DFT results

We ran r2SCAN meta-GGA on AlP:C (F-43m, N_C = 7.6×10²⁰ cm⁻³, 3.12% of Al sites) (without spin-orbit coupling, periodic arrangement of neutral dopant atoms, undoped bulk r2SCAN cell dimensions) (remark: not checked against measurements) and found that its calculated ⟨E⟩ − E<sub>v</sub> of the majority-spin impurity band in the bandgap is 1.52 eV, its calculated lowest energy of the dopant-induced majority-spin band in the gap, referenced to the top of the valence band is 1.22 eV, its calculated top of the majority-spin in-gap impurity band relative to the VBM is 1.60 eV, its in-gap impurity band filling (majority spin) is 89 %, its proportion of the impurity-induced majority-spin gap states residing on carbon is 23 % and its degree of localisation of the majority-spin in-gap impurity band on the atoms neighbouring C is 40 %.
When AlP:Si (F-43m, N_Si = 7.6×10²⁰ cm⁻³, 3.12% of P sites) (ordered neutral dopants, r2SCAN lattice parameters of the pristine host, site symmetry -43m, spin-orbit coupling neglected) is calculated with TASK on r²SCAN geometries (remark: not checked against measurements; another form is close in energy, and other methods may prefer it; its carriers are neither clearly free nor bound; the valence band edge is ill-defined), the calculated ⟨E⟩ − E<sub>v</sub> of the majority-spin impurity band in the bandgap is 0.12 eV, the calculated lowest energy of the dopant-induced majority-spin band in the gap, referenced to the top of the valence band is 0.00 eV, the calculated top of the majority-spin in-gap impurity band relative to the VBM is 0.22 eV, the in-gap impurity band filling (majority spin) is 100 %, the proportion of the impurity-induced majority-spin gap states residing on silicon is 17 % and the degree of localisation of the majority-spin in-gap impurity band on the atoms neighbouring Si is 11 %.
When substitutionally W-doped Zn<sub>2</sub>SnO<sub>4</sub> (P<sub>4122</sub>) (6.25% of Zn sites, 1.5×10²¹ cm⁻³) (neutral dopant in a periodic supercell, site coordinated by 6 O, undoped r2SCAN lattice parameters, site symmetry 2, without SOC) is calculated with TASK on r²SCAN geometries (remark: not checked against measurements), the calculated ⟨E⟩ − E<sub>v</sub> of the majority-spin impurity band in the bandgap is 2.72 eV, the calculated lowest energy of the dopant-induced majority-spin band in the gap, referenced to the top of the valence band is 2.49 eV, the calculated top of the majority-spin in-gap impurity band relative to the VBM is 2.87 eV, the in-gap impurity band filling (majority spin) is 100 %, the proportion of the impurity-induced majority-spin gap states residing on tungsten is 78 % and the degree of localisation of the majority-spin in-gap impurity band on the atoms neighbouring W is 13 %.
When α-phase Ga<sub>2</sub>O<sub>3</sub> (space group R-3c) with 3.12% of the Ga atoms replaced by Nb (1.3×10²¹ cm⁻³) (without spin-orbit coupling, periodic arrangement of neutral dopant atoms, undoped bulk r2SCAN cell dimensions) is calculated with HSE06 on r²SCAN geometries (remark: not checked against measurements), the calculated ⟨E⟩ − E<sub>v</sub> of the majority-spin impurity band in the bandgap is 4.21 eV, the calculated lowest energy of the dopant-induced majority-spin band in the gap, referenced to the top of the valence band is 4.20 eV, the calculated top of the majority-spin in-gap impurity band relative to the VBM is 4.22 eV, the in-gap impurity band filling (majority spin) is 100 %, the proportion of the impurity-induced majority-spin gap states residing on niobium is 80 % and the degree of localisation of the majority-spin in-gap impurity band on the atoms neighbouring Nb is 11 %.
When 2H-WS2 (P63/mmc) with F on 2.08% of the S sites (7.7×10²⁰ cm⁻³) (bulk layered crystal, periodic array of neutral dopants, at the undoped r2SCAN+rVV10 lattice, site symmetry m, no spin-orbit coupling) is calculated with r²SCAN on r²SCAN+rVV10 geometries (remark: not checked against measurements; another form is close in energy, and other methods may prefer it), the calculated ⟨E⟩ − E<sub>v</sub> of the majority-spin impurity band in the bandgap is 0.30 eV, the calculated lowest energy of the dopant-induced majority-spin band in the gap, referenced to the top of the valence band is 0.26 eV, the calculated top of the majority-spin in-gap impurity band relative to the VBM is 0.32 eV, the in-gap impurity band filling (majority spin) is 100 %, the proportion of the impurity-induced majority-spin gap states residing on fluorine is 6 % and the degree of localisation of the majority-spin in-gap impurity band on the atoms neighbouring F is 62 %.
We ran LAK on r²SCAN geometries on heavily manganese-doped SiGe (F-43m, 1.5×10²¹ dopant atoms/cm³ on 6.25% of the germanium sites) (long-range-ordered alloy, regularly spaced neutral dopants, constrained to the pristine r2SCAN cell, no SO coupling) (remark: not checked against measurements; its carriers are neither clearly free nor bound; the valence band edge is ill-defined) and found that its calculated ⟨E⟩ − E<sub>v</sub> of the majority-spin impurity band in the bandgap is 0.35 eV, its calculated lowest energy of the dopant-induced majority-spin band in the gap, referenced to the top of the valence band is 0.04 eV, its calculated top of the majority-spin in-gap impurity band relative to the VBM is 0.86 eV, its in-gap impurity band filling (majority spin) is 11 %, its proportion of the impurity-induced majority-spin gap states residing on manganese is 27 % and its degree of localisation of the majority-spin in-gap impurity band on the atoms neighbouring Mn is 26 %.